First-principles data

Rb27Li5Si32 (space group P1, #1) by HSE06 -> net magnetic moment 0.00 μB per atom
Bi3Ta4SbO16 (space group P2/c) by r2SCAN -> net magnetic moment 0.00 μB per atom
RbSc2Hf5N8 (space group P-3m1, #164) by r2SCAN -> net magnetic moment 0.00 μB per atom
ordered Mg0.75Zn0.25O (space group P4/mmm, #123) by HSE06 -> net magnetic moment 0.00 μB per atom